DFT results

When a (110)-oriented U₂Co₂In surface (P4/mbm, #127) (terminated by half a layer of In over U) is calculated with r2SCAN, the surface energy σ is 1.46 J/m2.
When a (10-11)-oriented Ti₃Ni₄ surface (R-3, #148) (terminated by Ti over Ni) is calculated with r2SCAN, the averaged surface energy E_surf is 2.36 J/m2 and the average tensile surface stress (τ_11 + τ_22)/2 is 1.8 N/m.
When a neutral vacancy on the Sn sublattice (V_Sn) in Sr₃Sn₂O₇ (Cmcm, #63) (Sn-rich conditions) is calculated with r2SCAN, the energy of formation is 10.07 eV.
When the (100) surface of ScPdPtGa (F-43m) (ending in half a plane of PdPt over ScGa) is calculated with r2SCAN, the workfunction is 4.43 eV.
We ran r2SCAN on the (100) face of W₃O₇(PO₄) (P2₁2₁2₁, #19) (terminated by 4 O (out of 6 O) over 2 O (out of 6 O) and O) and found that its surface energy σ is 1.43 J/m2.
We ran r2SCAN on a neutral vacancy on the W sublattice (V_W) in WNiP (P-62m, #189) (W-rich conditions) and found that its unrelaxed E_form is -0.51 eV and its net moment change is 0.0 Bohr magnetons.
When Pb2SeBr2 (R-3m) is calculated with r²SCAN+rVV10, the ΔH_f is -0.87 eV per atom.
When a (100)-oriented TmRuGe surface (Pnma, #62) (terminated by Tm over Ru) is calculated with r2SCAN, the mean in-plane tensile surface stress is 2.0 N/m.
We ran r2SCAN on uranium dialuminide (Fd-3m, #227) and found that its computed SOC-corrected band gap is 0.00 eV. Measurements on UAl2 (Fd-3m) find a band gap of 0 eV (a metal, no gap).
When a (10-12)-oriented Li₂CeP₂ surface (P-3m1, #164) (terminated by P over Li, from the bulk band edges) is calculated with HSE06, the EA is 3.31 eV.
We ran r2SCAN on the Cu–Nb antisite pair in CuNbO₃ (C2/m, #12) (charge: 0) (remark: ends as another defect, in which an exchanged atom lies far from the site that it was given) and found that its antisite pair formation energy (nearby sites) is 2.86 eV.
We ran r²SCAN+rVV10 on a neutral vacancy on the Te sublattice (V_Te) in Nb₂Te₃ (C2/m, #12) (under Te-rich conditions, 4i site with fractional coordinates 0.38, 0, 0.85) and found that its energy of formation is 2.27 eV.
We ran HSE06 on a Bi-on-Lu antisite (Bi_Lu) in LuBiO₃ (Pnma, #62) (remark: further charges may be stable) and found that its (2+/0) defect level above the top of the valence band is 0.77 eV and its (2+/0) defect level below the bottom of the conduction band is 3.19 eV.
When Mg on Cu's site in Sr3Mg2Cu2As4 (P-3m1) is calculated with r²SCAN with HSE06 band edges, the (+/0) defect level above the top of the valence band is 0.96 eV and the (+/0) defect level below the bottom of the conduction band is 0.04 eV.
We ran HSE06 on a (11-1)-oriented Na₂CuF₄ surface (P2₁/c, #14) (terminated by NaF over F, F, NaF and 2 Cu, from the bulk band edges) and found that its E_vac − E_VBM is 7.54 eV.
We ran DD-RSH-CAM on a vacancy on the Se sublattice (V_Se) in TlSbP₂Se₆ (P2₁, #4) (crystallographic site 2a located at 0.09, 0.7, 0.23) (remark: further charges may be stable) and found that its (2+/0) defect level above the top of the valence band is 0.34 eV and its (2+/0) defect level below the bottom of the conduction band is 1.83 eV.